Calculated properties

Compound  Space group  Theory  High-frequency dielectric constant ε_∞ (r2SCAN)
LuYO3  Cm  r²SCAN  4.09
smithsonite (ZnCO3)  R-3c  r²SCAN  3.24
ordered AgTe0.5S1.5  Cc  r²SCAN  8.12
strontium tin selenide (Sr3SnSe4)  Cmc21  r²SCAN  7.19
scandium tungsten oxide (ScWO4)  C2/m  r²SCAN  5.76
rubidium copper carbide (Rb3CuC4)  P63/mmc  r²SCAN  2.85
Cs2PoI6  Fm-3m  r²SCAN  4.85
Ca3(CN2)Te2  C2/m  r²SCAN  4.93
ScHS  P63/mmc  r²SCAN  9.55
potassium niobium tungsten oxide (KNbWO6)  P41  r²SCAN  4.25
ordered Ba0.5Sr0.5I2  P2/m  r²SCAN  3.17
RaBaSiSeS3  Pnma  r²SCAN  4.62
Pb3ScAl3O6(PO4)2  P321  r²SCAN  3.59
ordered Mg0.75Zn0.25S  Pmn21  r²SCAN  4.11
LiAsSe2  Cc  r²SCAN  9.45
α-eucryptite (LiAlSiO4)  -  r²SCAN  2.48
Sr2PI  R-3m  r²SCAN  5.15
platinum tin iodide (PtSnI6)  R-3  r²SCAN  13.64
lithium calcium gold carbide (LiCaAuC4)  C2  r²SCAN  4.09
CsSnBrCl2 perovskite  P4/mmm  r²SCAN  5.73
thallium indium chloride (TlInCl2)  Fm-3m  r²SCAN  5.82
zinc tantalum oxide (Zn3Ta2O8)  C2/c  r²SCAN  4.16
K4Na2TeO6  P21/c  r²SCAN  2.84
cesium calcium hafnium telluride (Cs2CaHfTe4)  I-42m  r²SCAN  4.87
ordered LaGa0.5Al0.5O3  C2/m  r²SCAN  4.49
Y2(OH)2F4·3H2O  C2/m  r²SCAN  2.43
cesium hexafluorohafnate (Cs2HfF6)  Fm-3m  r²SCAN  2.06
potassium tetrabromopalladate(II) (K2PdBr4)  P4/mmm  r²SCAN  3.07
NbSe2Br2  C2/m  r²SCAN  6.27
barium yttrium copper telluride (BaYCuTe3)  Cmcm  r²SCAN  7.98
arsenolite (arsenic trioxide)  Fd-3m  r²SCAN  3.20
CuPS3  C222  r²SCAN  7.51